Calculated properties

C28H2O10N28S4 in P-1 / HSE06+D3 / formation enthalpy 0.16 eV atom⁻¹
Al7O2F17 in C2, monoclinic / DFT-r2SCAN / formation enthalpy -3.73 eV atom⁻¹
SnZr2O6 in Pbcn, orthorhombic / r2SCAN+rVV10 / formation enthalpy -3.14 eV atom⁻¹
Nb6Si in C2/m, monoclinic / DFT-r2SCAN / formation enthalpy -0.24 eV atom⁻¹
AlMn3LiO8 in R-3m, rhombohedral / DFT-HSE06 / formation enthalpy -1.98 eV atom⁻¹
AlTi2N3 in R3m / DFT-r2SCAN / formation enthalpy -1.71 eV atom⁻¹
VTiLaO6 in P-1, triclinic / DFT-r2SCAN / formation enthalpy -3.26 eV atom⁻¹
NbGd2O5 in C2/m, monoclinic / DFT-r2SCAN / formation enthalpy -3.44 eV atom⁻¹